Calculated properties

- KCu4As2 (R-3m), r2SCAN structure: DFT-HSE06 product ρλ of resistivity and mean free path (constant mean free path, along a) 14.7 ×10⁻¹⁶ Ω m², product ρλ of resistivity and mean free path (constant mean free path, along c) 3920 ×10⁻¹⁶ Ω m², product ρλ of resistivity and mean free path (constant mean free path, from the conductivity's mean over directions) 22.1 ×10⁻¹⁶ Ω m²
- splitting of a free, rearranged SbH<sub>2</sub>Cl⁺ ion into neutral SbH<sub>2</sub> and a singly charged chlorine cation: ωB97M-V//ωB97X-D3(BJ) (remark: not checked against measurements) dissociation energy at 0 K 7.09 eV
- the gas-phase dissociative ionization e⁻ + Al(OEt) → Al⁺ + OEt + 2 e⁻: ωB97M-V//ωB97X-D3(BJ) (remark: not checked against measurements; a structure keeps a stray imaginary mode) thermochemical threshold energy at 0 K 10.70 eV
- Sc substituting for Al at the metastable form of the coincidence interface of Al3Sc(111) with N-terminated wurtzite AlN(000-1), 1 antisite/1.16 nm², 4:13 surface-cell match, twist angle 13.9°, strain in AlN of 3.2% and 3.2%: DFT-r2SCAN (remark: not checked against measurements; an idealized interface, with no sites tried inside the AlN; the clean interface may be only metastable) segregation energy from a substitutional site in bulk Al3Sc (negative if bound) (most stable site) -2.02 eV
- Ti<sub>2</sub>CN (No. 141), Al<sub>C</sub> center, ordered alloy: optB86b-vdW on r²SCAN geometries (remark: not checked against measurements) solution energy (against bulk Al and diamond) 6.06 eV
- 4H-SiC (No. 186), Co<sub>Si</sub> center, 4H polytype, Si(h) site, q = +1, no phonon-carrier scattering, defect concentration 1×10²⁰ cm⁻³: PBEsol (partly with r²SCAN force constants) + T-matrix and Boltzmann transport (remark: the same calculation in r2SCAN missed its lab check on dopants that give free carriers; the defect's scattering is probably a little low; from a small supercell, whose images affect the defect strongly) lattice thermal conductivity at 300 K (perpendicular to c) 229 W/(m K), lattice thermal conductivity at 300 K (along c) 207 W/(m K)
- a-In–Ga–Zn–O with cation ratio In:Ga:Zn = 2:1:1, O atom (bonded to 1 In, 1 Ga and 2 Zn; 3.08 Å from the defect) at interstitial H (charge -1; as H on metal; nearest metals Zn at 1.6 Å, Zn at 1.7 Å, In at 2.6 Å, Ga at 2.9 Å and Zn at 3.2 Å): HSE06 on r²SCAN geometries (remark: such values missed their lab check; a learned potential made the glass; usually not the lowest form at this charge; includes a lasting rearrangement of the glass; the sign means little, as η is near 1) quadrupole coupling C_Q of ¹⁷O -3.83 MHz
- Si<sub>0.5</sub>Ge<sub>0.5</sub>(100) (2×1) reconstruction with one Cl on each atom of the dimers, etch step (*Ge)(*GeCl)(*Si)SiCl + HCl(g) → (*Ge)(*GeCl)SiCl2 + *SiH (HCl breaking the Si-Si back bond), in-plane supercell area: 1.22 nm2: RPBE//r²SCAN+rVV10 (remark: not checked against measurements; one random arrangement of the alloy) adsorption energy before reaction (negative if bound) 0.07 eV, reaction energy (from the separated reactants to the product) 0.69 eV
- InP:Cd (F-43m, N_Cd = 7.3×10²⁰ cm⁻³, 3.7% of In sites), neutral dopant repeated periodically, cell clamped at the dopant-free r2SCAN+rVV10 lattice, SO coupling ignored: TASK on r²SCAN geometries (remark: not checked against measurements) Fermi level below the valence band edge (undoped host with as many holes in rigid bands) 0.205 eV, density of states at the Fermi level (undoped host with as many holes in rigid bands) 5.5e+21 per eV per cm³
- Si<sub>3</sub>N<sub>4</sub> (amorphous, surface NH<sub>2</sub>: 4.3 nm⁻², surface NH: 4.3 nm⁻²), etch step (*N)2Si(OH)2 + H2O(g) → (*N)Si(OH)3 + *NH (H2O breaking the Si-N back bond; once the site has reacted with 1 H2O), Si site, starting coordination 2 O (1.63, 1.66 Å) + 2 N (1.75, 1.79 Å), rupture of the 1.75 Å bond, lateral cell area 1.16 nm²: r²SCAN+rVV10 (remark: one patch of a glass that a learned potential made; one site of one small amorphous model; the surface is metastable, as it has a lower form) zero-point correction to the activation barrier (from the adsorbed state) -0.08 eV, zero-point correction to the transition-state energy (relative to the separated reactants) 0.03 eV, zero-point correction to the adsorption energy before reaction 0.1 eV
- reaction Al(CH3)3* → Al(CH3)2* + CH3* on Al/Ni-terminated NiAl(110) precovered with 7.5 Cl per nm², periodic surface cell of 0.94 square nanometres: rev-vdW-DF2 (remark: this method missed its lab check on clean surfaces' barriers; it binds differently on the clean surface) energy of the transition state less that on the clean surface, both relative to the gas 0.83 eV
- Pt(111)/wz-Al<sub>0.67</sub>Sc<sub>0.33</sub>N(0001)/Pt(111) heterostructure under short-circuit conditions, 8 cation planes thick, ordered alloy with zigzag chains of the rarer cation, fcc Pt strained to fit the film, abrupt single-domain model, with Si in place of all the outermost cations at its top interface, at the bottom electrode: TASK on r²SCAN+rVV10 geometries (remark: the same calculation in r2SCAN+rVV10 missed its lab check; an electrode reconstructed; includes any change in the interface's bonding) change in the electron barrier on polarization switching (pointing away from the electrode minus toward it) -0.43 eV
- CdTe (No. 216), slip by 1/2[1-10] on (110): DFT-r2SCAN slip vector length 4.637 Å
- diamond cubic Si (Fd-3m), Te on Si's site next to interstitial Cl, charge +1: DFT-r2SCAN (remark: such values missed their lab check; one k-point can split like atoms by about 0.3 eV; the frozen core may make Si's shifts 10 to 20% too large) initial-state Si 2p binding-energy shift from the perfect crystal (mean over 2 atoms 2.6 Å from the defect's centre) 0.70 eV, initial-state Si 2p binding-energy shift from the perfect crystal (one atom 2.9 Å from the defect's centre) 0.72 eV, initial-state Si 2p binding-energy shift from the perfect crystal (one atom 3.2 Å from the defect's centre) 0.68 eV, initial-state Si 2p binding-energy shift from the perfect crystal (mean over 2 atoms 3.7 Å from the defect's centre) 0.41 eV, initial-state Si 2p binding-energy shift from the perfect crystal (one atom 3.9 Å from the defect's centre) 0.29 eV, initial-state Si 2p binding-energy shift from the perfect crystal (one atom 4.0 Å from the defect's centre) 0.30 eV
- the reaction CC(O)O* → CO2* + C* on Ir(111): r²SCAN+rVV10//rev-vdW-DF2 (remark: not checked against measurements) reaction energy (each species adsorbed separately) -0.23 eV
- PF<sub>3</sub>* on Ni/Si-terminated NiSi(111), periodic surface cell of 1.16 square nanometres: optB88-vdW//rev-vdW-DF2 (remark: not checked against measurements) mean adsorption energy per adsorbate (negative if bound) (0.9 per nm²) -0.81 eV, mean adsorption energy per adsorbate (negative if bound) (1.7 per nm²) -0.80 eV, mean adsorption energy per adsorbate (negative if bound) (2.6 per nm²) -0.81 eV, mean adsorption energy per adsorbate (negative if bound) (3.5 per nm²) -0.76 eV, mean adsorption energy per adsorbate (negative if bound) (4.3 per nm²) -0.67 eV, mean adsorption energy per adsorbate (negative if bound) (5.2 per nm²) -0.52 eV
- α-PbO<sub>2</sub> form of TiO<sub>2</sub> co-doped on the Ti sublattice with 4 Mg and 8 Ta per 12 formula units, space group P-1, lowest-energy configuration sampled, fully relaxed at zero pressure: HSE06 on r²SCAN+rVV10 geometries (remark: not checked against measurements; the α-PbO2-type cell's phonons weren't tested) computed band gap 4.95 eV
- transition state of the gas-phase ligand metathesis of Si(CH<sub>3</sub>)<sub>4</sub> with BH<sub>3</sub> yielding SiH(CH<sub>3</sub>)<sub>3</sub> and BH<sub>2</sub>CH<sub>3</sub>, on the singlet potential energy surface: ωB97X-D3(BJ) Si-C distance (breaking bond) 2.03 Å, Si-C Mayer bond order (breaking bond) 0.67, B-H distance (breaking bond) 1.21 Å, B-H Mayer bond order (breaking bond) 0.72, Si-H distance (forming bond) 1.99 Å, Si-H Mayer bond order (forming bond) 0.20
- reaction 2 Al(C2H5)3(g) + 1/2 [RhCl3]2(g) → RhAl(s) + AlCl3(g) + 3 C2H4(g) + 3 C2H6(g): optB88-vdW//rev-vdW-DF2 (remark: this method missed its lab check, putting depositions too far uphill) electronic reaction energy -6.24 eV, reaction free energy with each gas at 1 bar (200 °C) -8.93 eV, reaction free energy with each gas at 1 bar (300 °C) -9.45 eV, reaction free energy with each gas at 1 bar (400 °C) -9.96 eV
- Ru (No. 194), cleavage through a sheet of Si on Ru sites in the (0001) plane, Γ_Si = 3.95 nm⁻² (1 per 4 primitive 2D cells), cell charge q = 0, cleaved between atomic planes spaced by 2.13 Å: PBEsol on rescaled r²SCAN geometries (remark: the same calculation in r2SCAN missed its lab check; may be of another magnetic state) change in the relaxed work of separation per Si atom (its segregation energy from the crystal to the new surface, negative if it embrittles) -1.03 eV, relative change in the relaxed work of separation (from the pure crystal's) -10.7 %
- non-crystalline Ga-Zn oxide of metal composition Ga:Zn = 1:5, O atom (bonded to 2 Ga and 1 Zn; 2.81 Å from the defect) at an O vacancy holding two H (charge 0; as two H on metals; the missing O was bonded to 4 Zn; nearest metals Zn at 1.7 Å, Zn at 1.8 Å, Zn at 2.8 Å, Zn at 2.9 Å and Zn at 3.7 Å): HSE06 on r²SCAN geometries (remark: such values missed their lab check; a learned potential made the glass; the sign means little, as η is near 1) quadrupole coupling C_Q of ¹⁷O -4.91 MHz
- the Σ57 (558)[1-10] symmetric tilt grain boundary in bcc Ta: PBEsol + SOC + Landauer transport (remark: the same calculation in r2SCAN missed its lab check; may depend on the cell's size) specific resistance 0.563 fΩ m², mean electron reflection probability 49.8 %, Landauer conductance per area 0.8835 ×10¹⁵ S/m²
- the reaction CH3CH2CH3* → CH3CH2CH2* + H* on Sc/Si-terminated ScSi(010) (axes c < a < b): r²SCAN+rVV10//rev-vdW-DF2 (remark: not checked against measurements; the program warned about an electronic state) reaction energy (each species adsorbed separately) -0.02 eV
- AlN (P63mc), wurtzite structure, in biaxial tension in (10-10), equal strains in the plane, free along its normal: RPBE mean in-plane true stress (at 12% biaxial strain) 31.8 GPa, mean in-plane true stress (at 14% biaxial strain) 34.0 GPa, mean in-plane true stress (at 16% biaxial strain) 34.9 GPa, mean in-plane true stress (at 18% biaxial strain) 34.6 GPa, mean in-plane true stress (at 20% biaxial strain) 31.4 GPa
- ordered Na<sub>0.5</sub>Li<sub>2.5</sub>Sn<sub>2</sub> (No. 160), r2SCAN-relaxed structure: HSE06 + Boltzmann transport with a constant mean free path (remark: not checked against measurements) transverse orbital magnetoresistance Δρ/ρ (averaged over three axes, with field times mean free path at 100 T nm) 2.3 %, transverse orbital magnetoresistance Δρ/ρ (averaged over three axes, with field times mean free path at 1000 T nm) 54 %, longitudinal orbital magnetoresistance Δρ/ρ (averaged over three axes, with field times mean free path at 100 T nm) 1.2 %, longitudinal orbital magnetoresistance Δρ/ρ (averaged over three axes, with field times mean free path at 1000 T nm) 22 %
- gas-phase reaction B(CF3)Cl2 → B(CF3)Cl + Cl: a collision-limit estimate on ωB97M-V//PBE0-D3(BJ) (remark: not checked against measurements) log10 of an upper bound on the high-pressure rate constant in s⁻¹ (200 °C) -39.9, log10 of an upper bound on the high-pressure rate constant in s⁻¹ (300 °C) -29.9, log10 of an upper bound on the high-pressure rate constant in s⁻¹ (400 °C) -22.9
- Ni3C (R-3c): optB88-vdW//rev-vdW-DF2 (remark: not checked against measurements) harmonic free energy of formation at 200 °C 0.033 eV/atom, harmonic free energy of formation at 300 °C 0.030 eV/atom, harmonic free energy of formation at 400 °C 0.027 eV/atom
- the gas-phase dissociative electron attachment e⁻ + MgEt(NH2) → Mg(NH2)⁻ + C2H5: ωB97M-V//ωB97X-D3(BJ) (remark: not checked against measurements) thermochemical threshold energy at 0 K 1.43 eV
- otherwise bare amorphous InGaZnO<sub>4</sub> slab carrying 3.4 adsorbed HBr per nm², removal of one surface atom as GaBr3(g), in-plane supercell area: 1.16 nm2: rev-vdW-DF2//r²SCAN+rVV10 (remark: not checked against measurements; a rebuilt layer, which a real surface needn't reach; an upper bound; one patch of a glass that a learned potential made) removal energy (at the easiest site found, with any ligands taken from the surface) 4.86 eV
- detachment of CH<sub>2</sub>CHCH<sub>2</sub> from surface-bound Mo(CH<sub>2</sub>CHCH<sub>2</sub>), with both CH<sub>2</sub>CHCH<sub>2</sub> and Mo staying adsorbed, on Mo(321): harmonic transition-state theory on rev-vdW-DF2 (remark: this method missed its lab check on barriers; the barrier may be too low, as DFT didn't follow the whole path) log10 of the forward rate constant in s⁻¹ (200 °C) 6.7, log10 of the forward rate constant in s⁻¹ (300 °C) 7.8, log10 of the forward rate constant in s⁻¹ (400 °C) 8.6, log10 of the backward rate constant in s⁻¹ (300 °C, per site at unit coverages) 7.3
- amorphous SiO2 with 4.1 Si-CH3 per nm², F atom (bonded to Si of the surface) of reacted ClF3 (split into ClF (with no bond to the surface), CH3F (with CH3 from the slab, with no bond to the surface) and F (on Si)), coverage 0.69 per nm²: r²SCAN+rVV10 (remark: one small patch, and a learned potential made the glass; other products may be lower) bond length F-Si (to the surface) 1.58 Å, height above the adsorbate-free surface's top heavy atom 0.1 Å
- non-crystalline Ga<sub>2</sub>O<sub>3</sub>, O atom (bonded to 3 Ga at 1.84 to 2.01 Å), undefected host, quenched structure no. 2: DFT-r2SCAN (remark: such values missed their lab check; a learned potential made the glass; the sign means little, as η is near 1) quadrupole coupling C_Q of ¹⁷O 4.81 MHz, field-gradient asymmetry η 0.97